C (Fd-3m, no. 227), substitutional Ga, charge 0, spin 1/2, about C3v symmetry, nucleus: C with 3 C at 1.50 to 1.52 Å and 1 Ga at 1.78 Å, 2.92 Å from the atom with the most spin, mean of 3 alike | PBEsol on HSE06 geometries | ¹³C Fermi contact term a 0.31 MHz | anisotropic ¹³C HFC A_aniso (A∥ = A_iso + 2A_aniso) 4.07 MHz | Voronoi spin population of the atom 0.030 electrons
4H-SiC, Os replacing Si, 4H polytype, charge +2, spin 1, on the quasi-cubic site of Si, about C3v symmetry, nucleus: C with 4 Si at 1.88 to 1.89 Å, 4.8 Å from the atom with the most spin, mean of 3 alike | r2SCAN on HSE06 geometries (remark: in a test radical the isotropic part was over 25% off the all-electron value) | ¹³C Fermi contact term a 1.83 MHz | anisotropic ¹³C HFC A_aniso (A∥ = A_iso + 2A_aniso) 0.68 MHz
beta-Si3N4 (P63/m), C on Si's site next to Ge on Si's site, charge +1, spin 1/2, about C1 symmetry, nucleus: C with 3 N at 1.38 to 1.40 Å, part of the defect, 2.55 Å from the atom with the most spin | DFT-HSE06 | ¹³C Fermi contact term a 0.23 MHz | anisotropic ¹³C HFC A_aniso (A∥ = A_iso + 2A_aniso) 0.82 MHz | Voronoi spin population of the atom -0.001 electrons
monoclinic ZrO2, C replacing O neighboring Ga replacing Zr, charge 0, spin 1/2, on the O site with 3 Zr at a mean 2.09 Å, about C1 symmetry, nucleus: C with 1 O at 1.43 Å, 1 Ga at 1.92 Å and 2 Zr at 2.21 to 2.76 Å, part of the defect and with the most spin | DFT-HSE06 (remark: this charge is never the stable one) | ¹³C Fermi contact term a 99.7 MHz | anisotropic ¹³C HFC A_aniso (A∥ = A_iso + 2A_aniso) 66.7 MHz | Voronoi spin population of the atom 0.726 electrons | site-projected net spin of s character (PAW sphere) 0.026 electrons | N_p↑ − N_p↓ in the atom's PAW sphere 0.362 electrons
HfZrO4 (Pc), C on O's site next to Si on Hf's site, polar orthorhombic phase, Hf and Zr in alternate (001) planes, charge -1, spin 1/2, on the O site with 2 Hf and 2 Zr at a mean 2.19 Å, about C1 symmetry, nucleus: C with 1 Si at 1.87 Å, 2 Zr at 2.33 to 2.44 Å and 1 Hf at 2.35 Å, part of the defect and with the most spin | DD-PBE0 on HSE06 geometries (remark: this charge is never the stable one) | ¹³C Fermi contact term a 55.0 MHz | anisotropic ¹³C HFC A_aniso (A∥ = A_iso + 2A_aniso) 59.8 MHz | Voronoi spin population of the atom 0.698 electrons